1. Mo2C (molybdenum hemicarbide) (#60), V_Mo–Cl complex, Cl next to 3 Mo and 4 C, host C displaced off the lattice sites: RPBE on rescaled r²SCAN geometries (remark: not checked against measurements; the lowest interstitial has a host atom off its site, which may take a high barrier to reach; in the undisturbed crystal it would dissolve less, bind to vacancies more strongly and perhaps move faster) binding energy of interstitial Cl to the vacancy (positive if they attract, without zero-point energy) 3.91 eV, binding energy of interstitial Cl to the vacancy (positive if they attract, with zero-point energy from r2SCAN) 3.91 eV